Simulation summary

## reaction cyclo[CCCHCHCH]* → CCHCHCHC* on Sc/Si-terminated ScSi(010) (axes c < a < b)
rev-vdW-DF2 results
C–C separation in the transition state of the bond undergoing scission: 2.23 Å
magnitude of the imaginary frequency at the transition state in the rigid-slab approximation: 395 cm-1
q_ads(TS), net Bader charge: -2.51 e
change in forward activation energy on including zero-point energy: -0.07 eV

## Ru(0001)-p(2×2)-O (θ = 1/4, hcp sites), C atom (in C6H18N3Sn; bonded to 3 H and N; C-N 1.41 Å) of reacted Sn(NMe2)4 (split into C6H18N3Sn (on Ru) and C2H6N (on Ru)), surface coverage 0.99 nm⁻²
PBEsol ΔSCF on r²SCAN+rVV10 geometries results
remark: its lab check passed, but had no case like this; other products may be lower
C 1s XPS peak position on a Fermi-referenced binding-energy scale calibrated with one measured line: 284.99 eV

## single Cu adatom at an A-type step on Cu(111) with 50% Zn in the edge row, at every other site
transition-state theory on PBEsol with r²SCAN+rVV10's prefactor results
remark: the same calculation in r2SCAN+rVV10 missed its lab check on barriers; the added element's arrangement is assumed
interlayer mass-transport rate per path, hopping mechanism, downward, at 25 °C: 110 s⁻¹
interlayer mass-transport rate per path, hopping mechanism, downward, at 100 °C: 13000 s⁻¹
interlayer mass-transport rate per path, hopping mechanism, downward, at 250 °C: 3e+06 s⁻¹
interlayer mass-transport rate per path, hopping mechanism, downward, at 400 °C: 6.1e+07 s⁻¹

## on Rh(111), the step Rh(cyclo-C(CHCH3)CHCHCHCH)(a) → Rh(a) + cyclo-C(CHCH3)CHCHCHCH(a)
harmonic transition-state theory on rev-vdW-DF2 results
remark: this method missed its lab check on barriers
log10 k_fwd (s⁻¹) at 200 °C: 9.3
log10 k_fwd (s⁻¹) at 300 °C: 9.9
log10 k_fwd (s⁻¹) at 400 °C: 10.3
log₁₀(k_−1/s⁻¹), reverse step, per site with θ = 1 for each reacting adsorbate, T = 300 °C: 9.7